Simulation summary

A Zn atom (bonded to 4 O; 3.57 Å from the defect) at interstitial H (charge +1; as a hydroxyl; nearest metals Ga at 2.4 Å, Zn at 2.4 Å, Ga at 2.6 Å, Ga at 3.1 Å and Ga at 3.3 Å) in amorphous GaZnO_x (Ga/Zn = 2/1) was studied in LAK on r2SCAN geometries (remark: such values missed their lab check; a learned potential made the glass), where its ⁶⁷Zn quadrupolar coupling constant C_Q equals -28.2 MHz. Pd on Ga's site in zinc-blende GaP in F-43m (net spin 2 μB at charge +1 and 3 μB at charge 0) was studied in HISS (remark: the spin is unsure; this method missed its lab check), where its (+1/0) charge transition level above the VBM equals 0.14 eV and its (+1/0) charge transition level below the CBM equals 2.40 eV. the reactant complex of the gas-phase ligand exchange WH3F3 + BH3 → WH4F2 + BH2F (singlet) was studied in ωB97M-V//ωB97X-D3(BJ) (remark: not checked against measurements), where its ΔH(298 K) relative to separated reactants equals -91.8 kJ mol⁻¹. An O atom (bonded to 1 In, 1 Ga and 1 Zn; 3.05 Å from the defect) at interstitial H (charge -1; as a hydroxyl; nearest metals Zn at 2.4 Å, In at 2.5 Å, Zn at 2.6 Å, Zn at 3.0 Å and In at 3.0 Å) in amorphous In-Ga-Zn oxide (In:Ga:Zn = 2:1:2) was studied in r²SCAN (remark: such values missed their lab check; a learned potential made the glass; it may ionize in a larger cell; metals trap two of the electrons, and in HSE06 such forms are almost never as stable as charge +1; includes a lasting rearrangement of the glass), where its C_Q(¹⁷O) equals 5.13 MHz and its asymmetry parameter of the nuclear quadrupole interaction equals 0.42. Within PBEsol on HSE06 geometries, the C_{As}–Ga_{As} center in gallium arsenide (GaAs) (charge 0, spin 1/2, about Cs symmetry) (remark: probably depends on the cell's size) is found to have a N↑ − N↓ summed over all As atoms of 0.48 electrons, a N↑ − N↓ summed over all C atoms of 0.00 electrons and a N↑ − N↓ summed over all Ga atoms of 0.52 electrons. a freestanding (110)-oriented tetragonal Hf0.5Zr0.5O2 (P42/nmc) thin film with a thickness of 6 cation layers (indexed on a 3.6 × 3.6 × 5.2 Å cell, Hf and Zr in alternate planes, with 2 NH3 taken up on each face per 26 Å² cell) was studied in HSE06 on r2SCAN+rVV10 geometries (remark: not checked against measurements; the bare film is only metastable; it may have no barrier to the lower form; only metastable), where its binding energy per adsorbed NH3 relative to the pristine film (negative for favorable binding) equals -0.639 eV. A Ga atom (bonded to 4 O; 2.66 Å from the defect) at an O vacancy (charge +2; the missing O was bonded to 3 Ga; nearest metals Ga at 2.4 Å, Ga at 2.5 Å, Ga at 2.7 Å, Ga at 3.1 Å and Ga at 3.7 Å) in amorphous Ga2O3 was studied in r²SCAN (remark: not checked against measurements; a learned potential made the glass; includes a lasting rearrangement of the glass; without the cell's charged background, about 0.2 eV higher per unit of positive charge; with the core hole its sign may differ), where its initial-state Ga 1s core-level shift (CLS) from the mean Ga binding energy in the defect-free film equals -0.02 eV and its Ga 1s binding energy shift in the initial-state approximation, relative to the same atom without the defect equals 0.13 eV. an extra Mg atom in amorphous Ti47N33O20 (relaxed from the largest voids, mean over sites) was studied in r²SCAN (remark: not checked against measurements; a learned potential made the glass; the glass settled further at some sites), where its dissolution energy relative to bulk Mg equals -0.08 eV. An ordered monolayer of the carboxylic acid C13H23F3O2 (R-COOH → RCOO* + ½ H2, R = 12,12,12-trifluorododecyl) on pristine Ir(111) (4.49 molecules per nm², 2 per cell) was studied in optB88-vdW on rev-vdW-DF2 geometries (remark: this kind of calculation missed its lab check; such changes were mostly too negative; noisy by about 0.05 eV), where its work function change upon coating equals -0.13 eV. Within r²SCAN, cubic silicon carbide (SiC) in F-43m (in shear on (110) along [1-10], other stresses relaxed) is found to have a shear stress based on instantaneous area at a shear strain γ of 1.4% of 1.97 GPa, a shear stress based on instantaneous area at a shear strain γ of 3.5% of 4.89 GPa, a shear stress based on instantaneous area at a shear strain γ of 7% of 9.64 GPa, a shear stress based on instantaneous area at a shear strain γ of 10.5% of 14.1 GPa, a shear stress based on instantaneous area at a shear strain γ of 14% of 18.2 GPa and a shear stress based on instantaneous area at a shear strain γ of 17.5% of 22.1 GPa. A Cl atom (in ClF, which has no bond to the surface; bonded to F) of reacted ClF3 (split into ClF (with no bond to the surface) and 2 × F (on Ge)) on (OH + H)/Ge(100)-(2×1) (one pair per dimer, all OH on one side of the row) (coverage 0.78 per nm²) was studied in r2SCAN ΔSCF on r2SCAN+rVV10 geometries (remark: not checked against measurements; other products may be lower; less sure, as electrons probably drifted into a level that the hole pulls down; a charge-transfer final state, so the main line may lie higher), where its Cl 2p3/2 core-level shift with respect to Cl bound to 3 F atoms in gaseous ClF3 equals -8.57 eV and its core-hole screening part of the Cl 2p3/2 CLS relative to Cl coordinated to 3 F in an isolated ClF3 molecule equals -4.05 eV. Within HSE06, the Ta_{Zr}–Y_{Zr} center in baddeleyite (zirconia) (in its lowest form at each charge) (remark: not checked against measurements) is found to have a (+1/0) charge transition level above the VBM of 0.37 eV, a pressure derivative of the (+1/0) level position above the valence-band maximum of -4 meV/GPa and a pressure coefficient of the depth of the (+1/0) charge transition level below the conduction band edge of 0 meV/GPa. Interstitial rhodium (Rh_{i}) diffusion in hexagonal vanadium nitride (VN) in P-6m2 was studied in RPBE on r2SCAN geometries (remark: not checked against measurements), where its activation energy for migration in three dimensions equals 0.87 eV and its dissolution energy of Rh at the rate-limiting saddle point (reference: bulk rhodium) equals 12.50 eV. An H atom (of a hydroxyl; nearest O at 1.002 and 1.62 Å; its O has Ga at 1.84 Å (which has 4 O), Ga at 1.95 Å (4 O)) at an O vacancy holding two H (charge +2; as one H on metal and a hydroxyl; the missing O was bonded to 3 Ga; nearest metals Ga at 1.8 Å, Ga at 2.1 Å, Ga at 2.1 Å, Ga at 3.1 Å and Ga at 3.6 Å) in amorphous InGaO_x (In/Ga = 1/5) was studied in HSE06 on r2SCAN geometries (remark: such values missed their lab check, which had only other elements; a learned potential made the glass), where its ²H QCC (C_Q) equals 0.183 MHz and its asymmetry parameter of the nuclear quadrupole interaction equals 0.11. zb-GaN:Sr,Sn with Sr on 12.5% and Sn on 12.5% of cation sites (stress-free, one quasi-random Ga36Sr6Sn6N48 cell) was studied in r2SCAN+rVV10 (remark: not checked against measurements), where its ΔE relative to wurtzite equals 19.8 meV per formula unit. Within HSE06 on r2SCAN geometries, an O atom (bonded to 1 In and 2 Ga at 1.81 to 2.19 Å) in a-InGaZnO (In:Ga:Zn = 1:1:2) (defect-free, quenched sample 8) (remark: such values missed their lab check; a learned potential made the glass) is found to have a C_Q(¹⁷O) of 5.87 MHz.